DFT results

Within HSE06, a P dopant on a N site next to a Be dopant on a Ga site (P_N–Be_Ga) in GaN (charge 0, spin 1/2, about Cs symmetry, nucleus: N with 1 Be at 1.74 Å and 3 Ga at 1.94 to 1.97 Å, 3.02 Å from the atom with the most spin) (remark: the sign means little, as η is near 1) is found to have a ¹⁴N NQCC of -0.81 MHz and an asymmetry parameter η of 0.98.